Simulation summary

At the DFT (PBEsol) level, monoclinic Y4Sc3InN8 (P2/m) (-2% [001] uniaxial strain) shows a unit-cell edge length a of 5.752 Å, a b-axis lattice constant of 3.338 Å, a unit-cell parameter c of 10.77 Å, a ρ of 5.833 g cm⁻³, a mean nearest-neighbor separation of 2.304 Å and a d_min(N–first shell) of 2.266 Å.

At the DFT (PBEsol) level, trigonal CrMoCN (P3m1) (+1% isotropic strain within the (0001) plane) shows a unit-cell edge length a of 3.003 Å, a unit-cell parameter c of 5.630 Å, a ρ of 6.570 g cm⁻³, a mean nearest-neighbor separation of 1.869 Å, a d_min(Cr–first shell) of 1.810 Å and a longest Cr–neighbour distance in the first coordination sphere of 1.890 Å.

According to PBE+D3(BJ), MoVS4 (P-3m1) (-1% uniaxial strain along [1-100]) has a unit-cell edge length a of 3.122 Å, a unit-cell parameter c of 23.67 Å, a ρ of 4.546 g cm⁻³, a mean nearest-neighbor separation of 2.361 Å, a d_min(V–first shell) of 2.331 Å and a longest V–neighbour distance in the first coordination sphere of 2.343 Å.

At the DFT (PBE) level, orthorhombic Cd2Zn3Se4Te (Imm2) (-1.5% isotropic strain within the (001) plane) shows a unit-cell edge length a of 4.165 Å, a b-axis lattice constant of 4.185 Å, a unit-cell parameter c of 30.74 Å, a ρ of 5.358 g cm⁻³, a mean nearest-neighbor separation of 2.564 Å and a d_min(Cd–first shell) of 2.662 Å.

According to DFT (r2SCAN), trigonal Au2In6Sn (P-3m1) (-1.2% isotropic strain within the (0001) plane) has a unit-cell edge length a of 4.643 Å, a unit-cell parameter c of 24.55 Å, a ρ of 8.707 g cm⁻³, a mean nearest-neighbor separation of 2.883 Å, a d_min(Sn–first shell) of 2.986 Å and a longest Sn–neighbour distance in the first coordination sphere of 3.330 Å.

According to PBE+U, Tl6CoO4 (P42/nmc) has a unit-cell edge length a of 8.115 Å and a unit-cell parameter c of 9.090 Å.

According to DFT (PBE), NbWTi2O8 (Imm2) has a unit-cell edge length a of 6.725 Å, a b-axis lattice constant of 6.786 Å, a unit-cell parameter c of 5.934 Å, a ρ of 6.138 g cm⁻³, a mean nearest-neighbor separation of 1.991 Å and a d_min(Ti–first shell) of 1.984 Å.

At the DFT (PBEsol) level, monoclinic InAl3As4 (Cm) (-2% [001] uniaxial strain) shows a unit-cell edge length a of 13.61 Å, a b-axis lattice constant of 4.118 Å, a unit-cell parameter c of 6.934 Å, a ρ of 4.305 g cm⁻³, a mean nearest-neighbor separation of 2.465 Å and a d_min(In–first shell) of 2.584 Å.